r²SCAN run on Zr2CuAs4 (P-4m2), (001) biaxial strain, ε = -0.75% finished: N(E) within ~0.2 eV of E_F = 0.207 states/eV per atom, E(ε) − E(0) = 1.316 meV atom⁻¹, average in-plane stress (tensile positive) = -1.371 GPa
mBEEF run on Cs2PdF3Cl (Amm2) (remark: doubtful) finished: hole effective mass (harmonic mean over directions) = 3.642 m0
HSE03 run on MgYAlSn2 (P3m1) finished: computed band gap = 0.00 eV
rSCAN run on InCuSb (F-43m), in the unit cell of AgCuSb finished: computed band gap = 0.00 eV
r2SCAN+rVV10 run on Hf2WS3Te3 (P3m1) finished: compression modulus = 34 GPa
LDA run on Li2Ge (Cmcm) finished: average volume per atom = 14.3 Å^3/atom
rVV10 run on CoSbS4 (C2/m), in the unit cell of CoAsS4 finished: lowest zone-center optical phonon frequency (negative if imaginary) = 116.7 1/cm
optB88-vdW run on ScAsSSe3 (P1) finished: lowest zone-center optical phonon frequency (negative if imaginary) = 42.48 1/cm
PBEsol run on YAuSe2 (R-3m) finished: effective mass of electrons = 0.30 m0
r²SCAN run on tungsten mononitride (Pm-3m), (001) biaxial strain, ε = +2% finished: ρλ along the c-axis = 12.14 10⁻¹⁶ Ω m², E(ε) − E(0) = 24.76 meV atom⁻¹, average in-plane stress (tensile positive) = 16.48 GPa
r2SCAN+D3(BJ) run on CdBeSSe (Pmn2_1) finished: one-third of the trace of the high-frequency dielectric tensor = 5.625, long-wavelength index of refraction (isotropic average) = 2.372
PBEsol run on Zn5S3SeTe (R3m), (10-10) biaxial strain, ε = +3% finished: E(ε) − E(0) = 14.00 meV atom⁻¹, average in-plane stress (tensile positive) = 3.369 GPa
HSE06 run on cobalt monoboride (Pnma) (remark: without LO-TO splitting) finished: highest phonon wavenumber at q = 0 (without LO–TO splitting) = 729 1/cm
LDA run on tungsten dioxide (Fm-3m), 5 GPa finished: N(E) within ~0.2 eV of E_F = 1.296 states/eV per atom, average Fermi velocity = 2.250 10⁵ m/s
rVV10 run on AsSCl (P21/m) finished: E_f = -0.53 eV per atom
r²SCAN run on BaPt2Ga2 (I4/mmm) finished: density = 10.34 g/cm3, average nearest-neighbor distance = 2.734 Å, length of lattice vector a = 4.417 Å, c-axis lattice parameter = 10.98 Å, mean Pt-site bond distance (CN = 5) = 2.628 Å
PBEsol run on PtIr (Pmmn) finished: average volume per atom = 14.5 Å^3/atom
HISS run on Fe6SnSi (P4/mmm) finished: computed band gap = 0.00 eV
LAK run on GeSi5 (I-4m2), -2% uniaxial strain along [110] finished: computed band gap = 0.83 eV
PET-OMat-S (machine-learned potential) run on HfSeH2 (I4mm) finished: E_f = -0.71 eV per atom
PBEsol run on Sc3Co6CdIn2 (C2/m) finished: E_f = -0.17 eV per atom
LDA run on Cu2ThSb2 (P-3m1), in the unit cell of Na2ThSb2 finished: computed smallest valence-to-conduction band gap at the same k-point = 0.479 eV
HSE06 run on TaNbCo3Ni (R3m) finished: E_f = 0.24 eV per atom
DD-RSH-CAM run on Pt2Si2S3O3 (Cm) finished: computed band gap = 3.31 eV